HSE06-D3(BJ)//r2SCAN+rVV10 gives the reaction O-H* + GaMe3 → O-GaMe2* + CH4 (first ligand exchange) on α-Al$_2$O$_3$(0001) bearing 5.1 terminal OH and 5.1 bridging OH per nm² (hydroxylated) (lateral cell size 1.37 nm²) a post-reaction slab LUMO (vs. vacuum, any volatile product removed) of -1.30 eV. HSE06-D3(BJ)//r2SCAN+rVV10 predicts that the reaction O-SiH3* + AcOH → O-SiH2(OAc)* + H2 (co-reactant's ligand exchange; following O-H* + SiH3(NiPr2) → O-SiH3* + HNiPr2; the grafted Si is bonded to one O of the surface) on α-cristobalite SiO$_2$(101) slab with 4.9 single Si–OH groups per square nanometer of surface (lateral cell size 1.63 nm²) has a post-reaction slab LUMO (vs. vacuum, any volatile product removed) of -1.48 eV. r2SCAN+rVV10 predicts that the reaction B(C2H5)3(g) + H* → B(C2H5)2* + C2H6(g) (exchange with a surface group; the molecule's C atom bonds to the surface group's H atom, and the rest of the molecule stays on the surface) at a surface Al atom on H-covered AlN(0001) surface (three-quarter H coverage of the outermost atoms, 1.00 nm² cell) (remark: its k-points omit Γ, so the gap may be too wide) has a post-reaction slab LUMO (vs. vacuum, any volatile product removed) of -3.12 eV.